When a free-standing (112) film of 8 cation layers cut from tetragonal (P42/nmc) ZrO2 (indexed on a 3.6 × 3.6 × 5.2 Å cell, 2×1 cell, bare) is calculated with one-shot HSE06 on r2SCAN+rVV10 orbitals and geometries (remark: not checked against measurements; it may have no barrier to the lower form; only metastable; the k-mesh can miss a band edge), the EA (bulk band edge, mean of both faces) is 2.00 eV.

When a Pca2_1 HfO₂ (111) slab in vacuum (3 cation layers) (polar axis c, with 1 × (OH⁻ added on the positive face and H⁺ added on the negative face) per 45 Å² cell) is calculated with r2SCAN+rVV10 (remark: not checked against measurements; sensitive to the arrangement of H; the k-mesh can miss a band edge), the χ (bulk CBM, P⁺ surface) is 2.06 eV and the electron affinity of the P− face measured from the bulk E_C is 1.67 eV.

We ran r2SCAN+rVV10 on a Pca2_1 Hf₀.₅Zr₀.₅O₂ (100) slab in vacuum (7 cation layers) (polar axis c, Hf and Zr in alternate planes, bare) (remark: not checked against measurements; the k-mesh can miss a band edge) and found that its χ (bulk CBM, P⁺ surface) is 3.29 eV and its electron affinity of the P− face measured from the bulk E_C is 3.54 eV.